Simulation summary

Q: What does r2SCAN (CP2K, relaxed, arrangements: 3) give for Si hopping along Si⁰-Si²⁺-O at a Si(110)/SiO2 interface, model D (entry 25: Si-Si 2.35 Å, Si-O-Si 134°)?
A: The defect formation energy relative to the atom in c-Si is 2.38 eV.